{"formula": "trigonal Sc6O6SeS2", "sg": "P-31m", "xc": "MACE-MPA-0 (machine-learned potential)", "G_Hill [GPa]": 74.96, "Young's modulus E in the Hill approximation [GPa]": 188.3, "elastic tensor component C11 [GPa]": 228.2, "elastic tensor component C12 [GPa]": 88.23, "elastic tensor component C13 [GPa]": 76.25, "elastic tensor component C33 [GPa]": 219.5}
{"formula": "rhombohedral LaCr2AlO6", "sg": "R3", "xc": "HSEsol", "remark": "not the ground state", "G_Hill [GPa]": 105.7, "Young's modulus E in the Hill approximation [GPa]": 271.9, "elastic tensor component C11 [GPa]": 370.3, "elastic tensor component C12 [GPa]": 151.7, "elastic tensor component C13 [GPa]": 134.6, "elastic tensor component C33 [GPa]": 328.1}
{"formula": "MoMn3Se4", "sg": "P-43m", "xc": "MACE-MPA-0 (machine-learned potential)", "G_Hill [GPa]": 6.90, "Young's modulus E in the Hill approximation [GPa]": 18.40, "elastic tensor component C11 [GPa]": 32.89, "elastic tensor component C12 [GPa]": 11.30, "elastic tensor component C44 [GPa]": 5.07, "ν_VRH": 0.334}
{"formula": "ZrCo2SiGe", "sg": "I4mm", "xc": "PET-OMat-S (machine-learned potential)", "G_Hill [GPa]": 82.47, "Young's modulus E in the Hill approximation [GPa]": 212.2, "elastic tensor component C11 [GPa]": 251.2, "elastic tensor component C12 [GPa]": 122.2, "elastic tensor component C13 [GPa]": 118.6, "elastic tensor component C33 [GPa]": 268.3}
{"formula": "rhombohedral Ca3NiO4", "sg": "R-3c", "xc": "MACE-MPA-0 (machine-learned potential)", "G_Hill [GPa]": 50.75, "Young's modulus E in the Hill approximation [GPa]": 129.3, "elastic tensor component C11 [GPa]": 181.2, "elastic tensor component C12 [GPa]": 79.00, "elastic tensor component C13 [GPa]": 54.21, "elastic tensor component C33 [GPa]": 135.3}
{"formula": "orthorhombic KBa2BiO5", "sg": "Immm", "xc": "PBEsol", "G_Hill [GPa]": 25.81, "Young's modulus E in the Hill approximation [GPa]": 69.50, "ν_VRH": 0.346, "polycrystalline longitudinal sound velocity [km s⁻¹]": 4.278, "transverse acoustic velocity vT in polycrystalline form [km s⁻¹]": 2.075}
{"formula": "tetragonal ordered Zr0.5Ti0.5FeIrSi", "sg": "P-4m2", "xc": "PET-OMat-S (machine-learned potential)", "G_Hill [GPa]": 69.46, "Young's modulus E in the Hill approximation [GPa]": 189.0, "elastic tensor component C11 [GPa]": 280.0, "elastic tensor component C12 [GPa]": 199.7, "elastic tensor component C13 [GPa]": 191.8, "elastic tensor component C33 [GPa]": 309.3}
{"formula": "Ca2PdAu3Ga2", "sg": "P3m1", "xc": "MACE-MPA-0 (machine-learned potential)", "G_Hill [GPa]": 25.48, "Young's modulus E in the Hill approximation [GPa]": 66.74, "elastic tensor component C11 [GPa]": 104.7, "elastic tensor component C12 [GPa]": 59.60, "elastic tensor component C13 [GPa]": 36.13, "elastic tensor component C33 [GPa]": 72.22}
{"formula": "monoclinic Al6N2P3Sb", "sg": "Pm", "xc": "MACE-MPA-0 (machine-learned potential)", "G_Hill [GPa]": 36.80, "Young's modulus E in the Hill approximation [GPa]": 97.63, "ν_VRH": 0.327, "polycrystalline longitudinal sound velocity [km s⁻¹]": 6.712, "transverse acoustic velocity vT in polycrystalline form [km s⁻¹]": 3.407, "Debye temperature from elastic constants [K]": 436.6}
{"formula": "tetragonal GdHgAsO", "sg": "P4/nmm", "xc": "MACE-MPA-0 (machine-learned potential)", "G_Hill [GPa]": 24.38, "Young's modulus E in the Hill approximation [GPa]": 67.23, "elastic tensor component C11 [GPa]": 153.3, "elastic tensor component C12 [GPa]": 78.19, "elastic tensor component C13 [GPa]": 61.74, "elastic tensor component C33 [GPa]": 129.1}
{"formula": "tetragonal Ni7AlGe2", "sg": "I4/mmm", "xc": "PET-OMat-S (machine-learned potential)", "G_Hill [GPa]": 53.96, "Young's modulus E in the Hill approximation [GPa]": 145.6, "elastic tensor component C11 [GPa]": 204.9, "elastic tensor component C12 [GPa]": 129.8, "elastic tensor component C13 [GPa]": 146.9, "elastic tensor component C33 [GPa]": 193.4}
{"formula": "tetragonal CaMgSb2", "sg": "I4/mmm", "xc": "PBEsol", "G_Hill [GPa]": 29.08, "Young's modulus E in the Hill approximation [GPa]": 70.33, "elastic tensor component C11 [GPa]": 90.27, "elastic tensor component C12 [GPa]": 35.04, "elastic tensor component C13 [GPa]": 16.03, "elastic tensor component C33 [GPa]": 60.97}